DFT results

* cubic BAs (F-43m, no. 216), W-on-B substitution (W_B), defect charge -1, off-center W resembling an interstitial next to a vacancy, scattering by free carriers excluded, 1e20 defects per cm³: PBEsol (partly with r2SCAN force constants) + T-matrix and Boltzmann transport (remark: the same calculation in r2SCAN missed its lab check on dopants that give free carriers; rough, as its electronic state depends on the k-points; sensitive to a small gap between the defect's levels) lattice thermal conductivity at 200 K 85.7 W/(m K), lattice thermal conductivity at 400 K 54.9 W/(m K), lattice thermal conductivity at 600 K 44.4 W/(m K)
* 4H-SiC, Na-on-Si substitution (Na_Si), polytype 4H, cubic (k) Si site, charge state -3, N_def = 1E20 cm^-3, direction-averaged, carrier scattering of phonons omitted: PBEsol (partly with r2SCAN force constants) + T-matrix and Boltzmann transport (remark: the same calculation in r2SCAN missed its lab check on dopants that give free carriers; the defect's scattering is probably a little low; from a small supercell, whose images affect the defect strongly) lattice thermal conductivity at 200 K 371 W/(m K), lattice thermal conductivity at 400 K 151 W/(m K), lattice thermal conductivity at 600 K 100 W/(m K)
* zinc indium gallium oxide ZnInGaO4 (R3m, no. 160), W-on-Ga substitution (W_Ga), ordered structure, charge state +3, phonon-carrier scattering neglected, defect concentration 1×10²⁰ cm⁻³, directionally averaged: PBEsol (partly with r2SCAN force constants) + T-matrix and Boltzmann transport (remark: the same calculation in r2SCAN missed its lab check on dopants that give free carriers; the defect's scattering is probably a little low; the real, disordered material conducts heat much less well) lattice thermal conductivity at 200 K 25.5 W/(m K), lattice thermal conductivity at 400 K 12.5 W/(m K), lattice thermal conductivity at 600 K 8.40 W/(m K)
* c-Si, B on a lattice site (B_Si), defect charge -1, concentration 1e20 cm⁻³, carrier-phonon scattering not included: PBEsol (partly with r2SCAN force constants) + T-matrix and Boltzmann transport (remark: the same calculation in r2SCAN missed its lab check on dopants that give free carriers) lattice thermal conductivity at 200 K 178 W/(m K), lattice thermal conductivity at 400 K 76.4 W/(m K), lattice thermal conductivity at 600 K 48.8 W/(m K)
* beta-Si3N4 (P6_3/m, no. 176), B-on-Si substitution (B_Si), direction-averaged, q = -1, n_def = 1e20 cm⁻³, carrier-phonon scattering not included: HSE06 (partly with r2SCAN force constants) + T-matrix and Boltzmann transport (remark: the same calculation in r2SCAN missed its lab check on dopants that give free carriers; the defect's scattering is probably a little low; this method makes the pure crystal's conductivity far too high) lattice thermal conductivity at 200 K 285 W/(m K), lattice thermal conductivity at 400 K 118 W/(m K), lattice thermal conductivity at 600 K 73.6 W/(m K)
* magnesium oxide MgO (Fm-3m, no. 225), Sr-on-Mg substitution (Sr_Mg), neutral charge state, defect density 1×10²⁰ cm⁻³: HSE06 (partly with r2SCAN force constants) + T-matrix and Boltzmann transport (remark: the same calculation in r2SCAN missed its lab check) lattice thermal conductivity at 200 K 57.8 W/(m K), lattice thermal conductivity at 400 K 30.6 W/(m K), lattice thermal conductivity at 600 K 20.4 W/(m K)
* cassiterite (SnO2), Mo-on-Sn substitution (Mo_Sn), direction-averaged, q = +2, n_def = 1e20 cm⁻³, carrier-phonon scattering not included: HSE06 (partly with r2SCAN force constants) + T-matrix and Boltzmann transport (remark: the same calculation in r2SCAN missed its lab check on dopants that give free carriers; the defect's scattering is probably a little low; the change in the bonds probably reaches beyond the atoms calculated) lattice thermal conductivity at 200 K 48.0 W/(m K), lattice thermal conductivity at 400 K 25.3 W/(m K), lattice thermal conductivity at 600 K 17.3 W/(m K)
* zinc-blende BN, Zr-on-B substitution (Zr_B), defect charge +1, concentration 1e20 cm⁻³, carrier-phonon scattering not included: r2SCAN + T-matrix and Boltzmann transport (remark: this method missed its lab check on dopants that give free carriers; the defect's scattering is probably a little low) lattice thermal conductivity at 200 K 326 W/(m K), lattice thermal conductivity at 400 K 257 W/(m K), lattice thermal conductivity at 600 K 229 W/(m K)
* monoclinic ZrO2 (P21/c), averaged over directions: r2SCAN + Boltzmann transport (3- and 4-phonon and isotope scattering) (remark: not checked against measurements; the host's anharmonic force constants fit less well than usual) lattice thermal conductivity at 200 K 17.5 W/(m K), lattice thermal conductivity at 300 K 10.8 W/(m K), lattice thermal conductivity at 400 K 7.96 W/(m K), lattice thermal conductivity at 600 K 5.43 W/(m K); vs experiment: thermal conductivity = 7.1 W/(m K) (monoclinic, ceramic, 298 K, undoped)
* zinc-blende GeSi, Al-on-Ge substitution (Al_Ge), ordered cell, defect charge -1, defect density 1e20 cm⁻³, scattering by free carriers not included: PBEsol (partly with r2SCAN force constants) + T-matrix and Boltzmann transport (remark: the same calculation in r2SCAN missed its lab check on dopants that give free carriers; the real, disordered material conducts heat much less well) lattice thermal conductivity at 200 K 110 W/(m K), lattice thermal conductivity at 400 K 58.2 W/(m K), lattice thermal conductivity at 600 K 39.4 W/(m K)
* bixbyite In2O3 (Ia-3), interstitial Li, charge +1, no free-carrier scattering, 1e20 defects/cm³: PBEsol (partly with r2SCAN force constants) + T-matrix and Boltzmann transport (remark: the same calculation in r2SCAN missed its lab check on dopants that give free carriers; the defect's scattering is probably a little low) lattice thermal conductivity at 200 K 20.0 W/(m K), lattice thermal conductivity at 400 K 8.81 W/(m K), lattice thermal conductivity at 600 K 5.91 W/(m K)
* monoclinic HfO2, H-on-O substitution (H_O), three-coordinate oxygen site with hydrogen relaxed off center, charge state -1, defect density 1 × 10^20 cm^-3, without electron-phonon scattering, orientationally averaged: r2SCAN + T-matrix and Boltzmann transport (remark: this method missed its lab check on dopants that give free carriers; the defect's scattering is probably a little low; the change in the bonds probably reaches beyond the atoms calculated; the host's anharmonic force constants fit less well than usual) lattice thermal conductivity at 200 K 14.3 W/(m K), lattice thermal conductivity at 400 K 7.80 W/(m K), lattice thermal conductivity at 600 K 5.56 W/(m K)
* alpha-Al2O3, Zn-on-Al substitution (Zn_Al), direction-averaged, q = -1, n_def = 1e20 cm⁻³, carrier-phonon scattering not included: r2SCAN + T-matrix and Boltzmann transport (remark: this method missed its lab check on dopants that give free carriers; the defect's scattering is probably a little low) lattice thermal conductivity at 200 K 53.8 W/(m K), lattice thermal conductivity at 400 K 23.0 W/(m K), lattice thermal conductivity at 600 K 15.4 W/(m K)
* zinc-blende GaAs (F-43m), interstitial Mo, neutral, 1e20 defects/cm³: HSE06 (partly with r2SCAN force constants) + T-matrix and Boltzmann transport (remark: the same calculation in r2SCAN missed its lab check; from a small supercell, whose images affect the defect strongly) lattice thermal conductivity at 200 K 32.3 W/(m K), lattice thermal conductivity at 400 K 19.0 W/(m K), lattice thermal conductivity at 600 K 13.6 W/(m K)
* wurtzite AlN, B at an interstitial site (B_i), direction-averaged, q = +1, n_def = 1e20 cm⁻³, carrier-phonon scattering not included: HSE06 (partly with r2SCAN force constants) + T-matrix and Boltzmann transport (remark: the same calculation in r2SCAN missed its lab check on dopants that give free carriers; the defect's scattering is probably a little low) lattice thermal conductivity at 200 K 249 W/(m K), lattice thermal conductivity at 400 K 122 W/(m K), lattice thermal conductivity at 600 K 84.5 W/(m K)
* zinc-blende AlP (F-43m, no. 216), Zr-on-Al substitution (Zr_Al), defect charge +1, concentration 1e20 cm⁻³, carrier-phonon scattering not included: r2SCAN + T-matrix and Boltzmann transport (remark: this method missed its lab check on dopants that give free carriers; the defect's scattering is probably a little low) lattice thermal conductivity at 200 K 59.7 W/(m K), lattice thermal conductivity at 400 K 35.0 W/(m K), lattice thermal conductivity at 600 K 25.2 W/(m K)
* beta-Ga2O3, Zn-on-Ga substitution (Zn_Ga), orientational average, q = -1 defects at 1x10^20 cm^-3 on fourfold (tetrahedral) Ga sites, ignoring scattering from mobile carriers: HSE06 (partly with r2SCAN force constants) + T-matrix and Boltzmann transport (remark: the same calculation in r2SCAN missed its lab check on dopants that give free carriers; the defect's scattering is probably a little low) lattice thermal conductivity at 200 K 25.3 W/(m K), lattice thermal conductivity at 400 K 11.3 W/(m K), lattice thermal conductivity at 600 K 7.37 W/(m K)
* B3 AlAs, Mg at an interstitial site (Mg_i), defect charge +2, concentration 1e20 cm⁻³, carrier-phonon scattering not included: r2SCAN + T-matrix and Boltzmann transport (remark: this method missed its lab check on dopants that give free carriers; the defect's scattering is probably a little low) lattice thermal conductivity at 200 K 75.4 W/(m K), lattice thermal conductivity at 400 K 40.4 W/(m K), lattice thermal conductivity at 600 K 27.8 W/(m K)
* wurtzite GaN, H at an interstitial site (H_i), direction-averaged, q = +1, n_def = 1e20 cm⁻³, carrier-phonon scattering not included: r2SCAN + T-matrix and Boltzmann transport (remark: this method missed its lab check on dopants that give free carriers; the defect's scattering is probably a little low; rough, as an atom is too loosely held to be harmonic) lattice thermal conductivity at 200 K 143 W/(m K), lattice thermal conductivity at 400 K 80.8 W/(m K), lattice thermal conductivity at 600 K 59.4 W/(m K)
* wurtzite BeO (P63mc), Cl on O's site, charge +1, no free-carrier scattering, 1e20 defects/cm³, averaged over directions: r2SCAN + T-matrix and Boltzmann transport (remark: this method missed its lab check on dopants that give free carriers; the defect's scattering is probably a little low) lattice thermal conductivity at 200 K 305 W/(m K), lattice thermal conductivity at 400 K 149 W/(m K), lattice thermal conductivity at 600 K 102 W/(m K)
* zinc-blende InAs (F-43m, no. 216), Li-on-In substitution (Li_In), defect charge -2, concentration 1e20 cm⁻³, carrier-phonon scattering not included: r2SCAN + T-matrix and Boltzmann transport (remark: this method missed its lab check on dopants that give free carriers; the defect's scattering is probably a little low; the change in the bonds probably reaches beyond the atoms calculated; the host's gap nearly or wholly closes in this functional) lattice thermal conductivity at 200 K 17.2 W/(m K), lattice thermal conductivity at 400 K 9.98 W/(m K), lattice thermal conductivity at 600 K 6.95 W/(m K)
* diamond (C), Br on a lattice site (Br_C), defect charge +1, concentration 1e20 cm⁻³, carrier-phonon scattering not included: HSE06 (partly with r2SCAN force constants) + T-matrix and Boltzmann transport (remark: the same calculation in r2SCAN missed its lab check on dopants that give free carriers; from a small supercell, whose images affect the defect strongly; the force constants are rough) lattice thermal conductivity at 200 K 712 W/(m K), lattice thermal conductivity at 400 K 404 W/(m K), lattice thermal conductivity at 600 K 375 W/(m K)
* zinc-blende BP, Si at an interstitial site (Si_i), defect charge +2, concentration 1e20 cm⁻³, carrier-phonon scattering not included: r2SCAN + T-matrix and Boltzmann transport (remark: this method missed its lab check on dopants that give free carriers) lattice thermal conductivity at 200 K 325 W/(m K), lattice thermal conductivity at 400 K 146 W/(m K), lattice thermal conductivity at 600 K 103 W/(m K)
* diamond-cubic Ge (Fd-3m, no. 227), Rh on a lattice site (Rh_Ge), defect charge -1, concentration 1e20 cm⁻³, carrier-phonon scattering not included: r2SCAN + T-matrix and Boltzmann transport (remark: this method missed its lab check on dopants that give free carriers; rough, as its electronic state depends on the k-points) lattice thermal conductivity at 200 K 29.0 W/(m K), lattice thermal conductivity at 400 K 19.1 W/(m K), lattice thermal conductivity at 600 K 14.4 W/(m K)